- CoZn13 (C2/m), r2SCAN structure, axes c < b < a: LAK + Boltzmann transport with a constant relaxation time (remark: the same calculation in r2SCAN missed its lab check on Hall coefficients for a constant mean free path) low-field ordinary Hall constant at 295 K, averaged over field directions (positive if hole-like) 3.16 ×10⁻¹⁰ m³/C
- gaseous MoOCl(OMe), name: chloro(methoxo)oxomolybdenum: ωB97M-V without VV10//ωB97X-D3(BJ) μ 3.70 D
- P42/nmc tetragonal ZrO2 containing 6.25% titanium on the metal sites, clamped to the polar phase's (001) plane at 0% biaxial strain, in its own lowest orientation, one quasi-random Zr30Ti2O64 cell: r²SCAN+rVV10 theoretical density 5.947 g/cm3, effective infrared-active mode frequency 209 cm-1
- bare tungsten(110), H2O adsorbed on a full inhibitor layer of acetylacetone (enol) (bound by Hacac → C5H7O2* + ½ H2; 2.7 per nm²), 1.48 nm² cell: optB88-vdW//r²SCAN+rVV10 (remark: r2SCAN+rVV10 missed its lab check on layers' densities and losses) E_ads of the molecule (negative = bound) -0.27 eV